DFT results

When initially bare RuAl(110), after adsorbing 1.0 H per nm² (1.00 nm² cell) is calculated with r²SCAN+rVV10 (remark: from a provisional projection; r2SCAN+rVV10's magnetism here may be an artefact), the bond-averaged H-Ru ICOHP for added H atoms with Ru coordination number 2 is -1.90 eV and the mean H-Ru bond order (ICOBI) for added H bonded to 2 Ru is 0.27.